Computed values

Crystal	Symmetry	Case	Functional	Remark	Result
Al2In3N2Sb3	R3m, #160	-	hybrid DFT (HSE06)	doubtful: it includes the strain energy of another functional's geometry	energy of formation 0.08 eV/atom
Cd5HgS3Te3	Cm	+1.6% biaxial strain in the (001) plane, other dimensions held	PET-MAD-S 1.6 (machine-learned potential)	-	energy relative to the unstrained cell 4.633 meV/atom; mean in-plane stress, positive in tension 1.499 GPa
Hg2SnS2Te	P3m1	-	DFT (r2SCAN)	-	density of states within about 0.2 eV of the Fermi level 0.250 states/eV per atom
ordered Ta3Te1.5S0.5	Amm2, #38	at 2 GPa	MGGAC	doubtful	density of states within about 0.2 eV of the Fermi level 0.590 states/eV per atom